When SbGa3NAs3 in #6 is calculated with DFT (r2SCAN), the average distance from the Sb site to the atoms in its nearest-neighbour shell is 2.257 Å.
We ran MACE-MPA-0 (machine-learned potential) on Mg4ZnS2Te2Se in Cm and found that its bulk elastic modulus is 45 GPa.
When Hf3W2 in R-3m is calculated with PET-OMAD-S (machine-learned potential), the shear modulus (VRH average) is 48.26 GPa, the E_VRH is 129.8 GPa, the elastic stiffness coefficient c11 is 213.7 GPa, the elastic stiffness coefficient c12 is 128.0 GPa, the elastic stiffness coefficient c13 is 85.98 GPa and the elastic stiffness coefficient c33 is 231.1 GPa.
We ran DFT (r2SCAN) on Rh2AgSn in Fm-3m and found that its length of lattice vector a is 6.332 Å, its density is 11.31 g/cm³ and its average nearest-neighbor distance is 2.742 Å.
We ran DFT (LDA) on GeSn3O8 in #12 and found that its volume is 11.2 Å³/atom.
In the lab, unstrained CrSi2 (P6222) shows a smallest direct gap of 0.67 eV (optical absorption). We ran hybrid DFT (HSE06) on C40 chromium disilicide (-1.5% biaxial strain in the (0001) plane) and found that its calculated smallest valence-to-conduction band gap at the same k-point is 1.706 eV.
When Mg2HgO3 in C2/m is calculated with SevenNet-l3i5+D3(BJ) (machine-learned potential), the maximum zone-centre vibrational frequency of the computational cell is 721.4 cm^-1.
We ran HISS+SOC on Ba2MgCdPt4In2 in C222 and found that its volume is 23.6 Å³/atom.
We ran rSCAN on InGa5Sb5As in #156 (remark: doubtful: it includes the strain energy of another functional's geometry) and found that its formation energy is -0.25 eV per atom.
We ran DFT (r2SCAN) on TaNbAsP in Pmm2 (-2% biaxial strain in the (001) plane) and found that its volume is 16.3 Å³/atom.
We ran hybrid DFT (HSE06) on ScInSe2 in P63/mmc (-1% biaxial strain in the (0001) plane) and found that its length of lattice vector a is 3.866 Å, its cell length c is 15.53 Å, its density is 5.250 g/cm³, its average nearest-neighbor distance is 2.842 Å, its shortest Sc–neighbor distance in the first coordination shell is 2.710 Å and its longest Sc–neighbour distance in the first coordination sphere is 2.710 Å.
We ran AM05 on MgZn2O3 in #119 and found that its volume is 12.0 Å³/atom.
We ran DFT (r2SCAN) on MnPd2PtO6 in Cmmm (+1.5% biaxial strain in the (001) plane, other dimensions held) (remark: without LO-TO splitting) and found that its highest optical phonon frequency at Γ is 682 cm^-1.
We ran DFT (r2SCAN) on CaMg2H6 in #123 (+2.4% biaxial strain in the (110) plane) and found that its lowest ω_opt(Γ) (< 0 if imaginary) is 115.5 cm^-1, its average high-frequency dielectric constant is 3.521 and its long-wavelength index of refraction (isotropic average) is 1.876.
When CaLaPdCu in Amm2 is calculated with DFT (r2SCAN), the volume is 24.5 Å³/atom.
We ran DFT (PBEsol) on Y3AuNiCuAl3 in #174 and found that its near-Fermi-level density of states (DOS, window half-width ≈ 0.2 eV) is 0.734 states/eV per atom.